Calculated properties

With HSE06 (relaxed in HSE06), we obtain for oxygen interstitial in melt-quenched amorphous InGaZnO4 (3 K/ps) (at a site where it rests at charge 0 as a peroxide ion, with O bonded to Zn at 2.08 Å, Ga at 2.20 Å, Zn at 2.21 Å, and O bonded to Ga at 1.93 Å, In at 2.20 Å) (remark: a learned potential made the glass; not checked against measurements, and a related check on crystals missed; the RPA puts such levels lower in energy; one site in one model; includes a lasting rearrangement of the glass) a (0/-2) CTL below the CBM of 1.09 eV.